MACE-MPA-0+D3(BJ) (machine-learned potential) predicts that Cs2CaH4 [I4/mmm, tetragonal] has an average volume per atom of 22.3 Å³/atom. r²SCAN gives LaCoSi3 [I4mm, tetragonal] an average volume per atom of 16.7 Å³/atom. MACE-MPA-0 (machine-learned potential) gives UNi2As2 [P4/nmm, tetragonal] an average volume per atom of 16.2 Å³/atom. SevenNet-l3i5 (machine-learned potential) predicts that Li2TeF6 [P312, trigonal] has an average volume per atom of 12.8 Å³/atom. r²SCAN+D3(BJ) predicts that Mg5Sb [Cmmm] has an average volume per atom of 22.0 Å³/atom. PET-OMat-S (machine-learned potential) gives Ti2FeCoSb2 [I-42d, tetragonal] an average volume per atom of 17.3 Å³/atom. r²SCAN gives BaCa4Te5 [C2/m] an average volume per atom of 34.8 Å³/atom. MACE-MPA-0 (machine-learned potential) predicts that HfNb2Ga3 [P2/m, monoclinic] has an average volume per atom of 17.2 Å³/atom. r²SCAN predicts that LaYO2Te [I4mm] has an average volume per atom of 20.8 Å³/atom. MACE-MPA-0 (machine-learned potential) predicts that Ru4Co3Ir5 [C2] has an average volume per atom of 13.5 Å³/atom. r²SCAN gives Cu2Ni2Zn4SiGe [P2/m, monoclinic] an average volume per atom of 13.6 Å³/atom. PET-OMAD-S (machine-learned potential) predicts that Ba2Zn2SiSn [P-6m2] has an average volume per atom of 28.3 Å³/atom.